Computed values

SnSr2BaSeS3 (Cm)
functional: r2SCAN+rVV10
energy of formation: -1.9 eV/atom